MgZnGeSe2S2 (space group C2) by GGA-PBEsol -> ρ 4.008 g cm⁻³, mean nearest-neighbour distance 2.327 Å, unit-cell parameter a 7.737 Å, unit-cell edge length b 10.49 Å, c 5.426 Å, conventional-cell β 133.7 °
CoBaAsO$_6$ (space group P312) by HSE -> ρ 5.099 g cm⁻³, mean nearest-neighbour distance 1.917 Å, unit-cell parameter a 4.891 Å, c 5.771 Å, average Co-site bond length (6 nearest neighbors) 1.831 Å
ScK$_2$RbCl$_6$ (space group R-3) by HSE -> ρ 2.132 g cm⁻³, mean nearest-neighbour distance 2.709 Å, unit-cell parameter a 7.872 Å, c 18.35 Å, average distance between K and its 6 nearest neighbours 3.212 Å, average distance between Rb and its 6 nearest neighbours 3.268 Å
ordered Mg$_{0.5}$Zn$_{0.5}$O (space group P4/nmm), (4+4) SL by r²SCAN -> ρ 5.304 g cm⁻³, mean nearest-neighbour distance 2.100 Å, unit-cell parameter a 2.995 Å, c 16.99 Å, average distance between Mg and its 6 nearest neighbours 2.109 Å, average distance between Zn and its 6 nearest neighbours 2.131 Å
Ru$_2$MoNb$_3$ (space group P4/mmm) by r²SCAN -> ρ 9.920 g cm⁻³, mean nearest-neighbour distance 2.730 Å, unit-cell parameter a 3.187 Å, c 9.504 Å, average Nb-site bond length (8 nearest neighbors) 2.755 Å
CdCa$_3$F$_8$ (space group Pm-3m) by r²SCAN -> ρ 3.994 g cm⁻³, mean nearest-neighbour distance 2.348 Å, unit-cell parameter a 5.428 Å, average distance between Ca and its 8 nearest neighbours 2.351 Å, average distance between Cd and its 8 nearest neighbours 2.347 Å
Ru$_2$TaZr (space group Fm-3m) by r²SCAN -> ρ 12.00 g cm⁻³, mean nearest-neighbour distance 2.773 Å, unit-cell parameter a 6.404 Å, average Ta-site bond length (8 nearest neighbors) 2.773 Å
Sn$_2$Pb$_2$SeS$_2$Te (space group Pmmm) by r²SCAN -> ρ 6.756 g cm⁻³, mean nearest-neighbour distance 3.010 Å, unit-cell parameter a 4.293 Å, unit-cell edge length b 6.157 Å, c 8.578 Å, average distance between Se and its 6 nearest neighbours 3.001 Å
ZnRuY$_2$ (space group P4/mmm) by r²SCAN -> ρ 6.738 g cm⁻³, mean nearest-neighbour distance 2.985 Å, unit-cell parameter a 3.468 Å, c 7.053 Å, average Zn-site bond length (14 nearest neighbors) 3.264 Å
AlCuNiTa (space group F-43m) by r²SCAN -> ρ 10.21 g cm⁻³, mean nearest-neighbour distance 2.594 Å, unit-cell parameter a 5.990 Å, average Ta-site bond length (8 nearest neighbors) 2.594 Å
silver hexafluorophosphate (space group Fm-3m) by GGA-PBEsol -> ρ 3.144 g cm⁻³, mean nearest-neighbour distance 1.729 Å, unit-cell parameter a 8.114 Å, average Ag-site bond length (6 nearest neighbors) 2.428 Å
Pd$_2$TlRbCs$_2$S$_4$ (space group Cm) by HSE -> ρ 5.210 g cm⁻³, mean nearest-neighbour distance 2.758 Å, unit-cell parameter a 10.74 Å, unit-cell edge length b 7.725 Å, c 7.338 Å, conventional-cell β 110.1 °